DFT results

## Sc5P3 in P63/mcm, No. 193
DFT-r2SCAN results
remark: the magnetic order is undecided
magnetic moment: 0.0 μB/atom

## Ca3SnSe4 in R-3m
optB86b-vdW results
magnetic moment: 0.0 μB/atom

## InYN2 in Pna21, No. 33
DFT-HSE06 results
magnetic moment: 0.0 μB/atom

## rhombohedral SmOF
DFT-r2SCAN results
remark: 4f moments left out
magnetic moment: 0.0 μB/atom

## Fe4ErGe2 in Pnnm, No. 58
DFT-r2SCAN results
remark: 4f moments left out
magnetic moment: 1.4 μB/atom

## epsilon-InSe
r2SCAN+rVV10 results
magnetic moment: 0.0 μB/atom

## Bi2Sr2O2S3 in C2/m, No. 12
DFT-r2SCAN results
magnetic moment: 0.0 μB/atom

## Ga2SiSe in I-42d, No. 122
r2SCAN+rVV10 results
magnetic moment: 0.0 μB/atom

## Cu13Pd3 in Amm2, No. 38
DFT-r2SCAN results
magnetic moment: 0.0 μB/atom

## BiLaO3 in R3c, No. 161
r2SCANh results
magnetic moment: 0.0 μB/atom

## In3AsS3 in Cm, No. 8
HSEsol results
magnetic moment: 0.0 μB/atom

## Zr4N in Cmce
r2SCAN+rVV10 results
magnetic moment: 0.0 μB/atom